Simulation summary

PtNiGeSi (space group Pmn21) by PBEsol+DMFT -> calculated bandgap energy 0.00 eV
AgZnF3 (space group Pm-3m) by LDA -> calculated bandgap energy 1.35 eV
SnSiGe2 (space group Pmm2), at 3 GPa by PBEsol -> calculated bandgap energy 0.00 eV
NaAuF6 (space group R-3m), at 1.5 GPa by HSE06 -> calculated bandgap energy 4.33 eV
ZnCd4S2Se3 (space group Imm2) by PBEsol -> calculated bandgap energy 0.70 eV
InAl2N3 (space group I-4m2), -1.5% uniaxial strain along [110] by HSE06 -> calculated bandgap energy 2.91 eV
IrNi (space group R-3m) by HSE06 -> calculated bandgap energy 0.00 eV
IrO2 (space group P42/mnm), -1% uniaxial strain along [100] by LDA -> calculated bandgap energy 0.00 eV; vs measured: unstrained IrO2 (rutile, P42/mnm): band gap 0 eV (metallic, no gap)
MgS (space group P4/nmm) by DD-r2SCANH -> calculated bandgap energy 4.54 eV
GeSiO4 (space group Cmmm), at 4 GPa by HSEsol -> calculated bandgap energy 5.39 eV
Cd4HgSe5 (space group I-4m2) by HISS -> calculated bandgap energy 1.46 eV
Na2GeN2 (space group I4/mmm) by HISS+SOC -> calculated bandgap energy 1.96 eV